Simulation summary

| Compound | Symmetry | System | Theory | Remark | Result |
|---|---|---|---|---|---|
| Ag3AuCd2O8 | P-1 | -1.2% biaxial strain in the (010) plane | DFT-PBEsol | - | E_strained − E_unstrained 2.181 meV per atom; average in-plane stress (tensile positive) -2.206 GPa |
| TiGeO4 | Cmmm | on the lattice of SnGeO4 | SevenNet-0 (machine-learned potential) | - | Hill-averaged shear modulus G_H 90.45 GPa; VRH Young's modulus 222.8 GPa; Poisson's ratio (Hill) 0.232; polycrystalline longitudinal sound velocity 7.520 km/s; transverse elastic wave velocity in the polycrystal 4.444 km/s; θ_D from elastic constants 656.1 K |
| ordered LiMg0.5Zn0.5N | R3m | - | hybrid DFT (HSE06) | - | calculated lowest direct bandgap 2.639 eV; hole effective mass (harmonic mean over directions) 0.500 m₀ |
| ordered In0.5Ga0.5S0.5Se0.5 | Pmn21 | -2% isotropic strain within the (001) plane | GLLB-SC | - | calculated lowest direct bandgap 2.562 eV |
| Bi2Cd2MgCaBa2As2 | Cm | - | hybrid DFT (HSE06) | - | mass density 6.131 g/cc; mean nearest-neighbor separation 2.971 Å; lattice constant a 18.73 Å; unit-cell parameter b 4.543 Å; lattice constant c 7.202 Å; angle between the a and c axes of the conventional cell 90.44 ° |
| TiPt2S3Se3 | P3m1 | - | HSE06+D3(BJ) | doubtful: it includes the strain energy of another functional's geometry | E_form -0.7 eV/atom |
| SnTiHf2Te6S2 | P2/m | - | hybrid DFT (HSE06) | doubtful: it includes the strain energy of another functional's geometry | E_form -0.9 eV/atom |
| WS2 | - | sheet, isotropic in-plane strain of -0.5% | PET-OMat-S (machine-learned potential) | - | E_strained − E_unstrained 0.766 meV per atom; average in-plane stress (tensile positive) -0.842 N/m |
| In2Pb2S3Po2 | P-3m1 | - | hybrid DFT (HSE06) | - | calculated energy gap 0.3 eV |
| Ni2Co3RuSi4 | Pmm2 | - | GFN1-xTB (tight binding) | - | energy relative to the P2/m ordering -52.61 meV per atom |
| Pt2Fe3 | P-3m1 | - | MACE-MPA-0 (machine-learned potential) | - | lowest zone-center optical phonon frequency (negative if imaginary) 70.39 cm-1 |
| SmCoSn | P4/nmm | - | DFT-PBEsol | - | magnetic moment 2.2 μ_B/atom |
| TiHgK2Se4 | I-42m | - | MACE-MPA-0+D3(BJ) (machine-learned potential) | - | compression modulus 25 GPa |
| Nb3CrN3 | Immm | - | hybrid DFT (HSE06) | - | calculated energy gap 0.0 eV |
| GaAlN2 | Cm | - | DFT-PBEsol | - | calculated lowest direct bandgap 2.917 eV |
| CsBrF6 | R-3m | - | hybrid DFT (HSE06) | - | calculated energy gap 5.3 eV |
| ScLaLi6 | P4/mmm | - | PET-OMAD-S (machine-learned potential) | doubtful: it relaxed to a cell whose proportions differ from the given one's by over 8% | E_form 0.3 eV/atom |
| delafossite AgAlO2 | R-3m | - | hybrid DFT (HSE06) | - | calculated lowest direct bandgap 4.199 eV |
| Fe4CuV5 | P4/mmm | - | rVV10 | - | lowest zone-center optical phonon frequency (negative if imaginary) 71.88 cm-1 |
| Hg4Mg3Se2Te5 | R3m | ε_[0001] = +1.6%, uniaxial | DFT-PBEsol | - | E_strained − E_unstrained 1.235 meV per atom; stress along the uniaxial loading direction (positive for tension) 0.785 GPa |
| InZnEu | Imm2 | - | hybrid DFT (HSE06) | - | calculated energy gap 0.0 eV |
| InSbCl6 | C2/m | - | DFT (r2SCAN) | - | mean atomic volume 29 Å³ per atom |
| Cd5Pb2SeTe6 | R3m | - | MACE-MPA-0 (machine-learned potential) | without LO-TO splitting | highest-frequency Γ mode without LO–TO splitting 138 cm-1 |
| Ca4TeSF4 | Cmmm | +2.4% strain along [010], no Poisson relaxation | B3PW91 | - | photon energy at which the absorption coefficient reaches 10 μm⁻¹ 4.371 eV; optical reflectance for 589 nm light 11.77 %; refractive index at a wavelength of 589 nm 2.044; extinction coefficient k at 589 nm 0.000; refractive index at a wavelength of 193 nm 2.774; extinction coefficient k at 193 nm 1.626 |
| ZnMg5SSe5 | R3 | - | vdW-DF3-opt2 | - | CBM effective mass 0.18 m₀ |
| Hg2SnPb2Te5 | R3m | - | DFT (r2SCAN) | - | mean atomic volume 32 Å³ per atom |
| 3R delafossite CuYO2 | - | -2.4% isotropic strain within the (10-10) plane | DFT-PBEsol | - | E_strained − E_unstrained 15.71 meV per atom; average in-plane stress (tensile positive) -6.793 GPa |
| C7H5P | Pc | at 0.5 GPa | r²SCAN+D3(BJ) | - | mean atomic volume 11 Å³ per atom |
| SbS | P-3m1 | - | rev-vdW-DF2 | - | mean atomic volume 25 Å³ per atom |
| BiZnMg3CsAs2 | Pmm2 | - | hybrid DFT (HSE06) | doubtful | CBM effective mass 0.33 m₀ |
| Ti3C2O | C2/m | - | HSE12s | - | calculated energy gap 0.0 eV |
| Se3S | C2 | C2-ordered, unlike-pair fraction 50% | DFT (LDA) | doubtful: it includes the strain energy of another functional's geometry | E_form 0.1 eV/atom |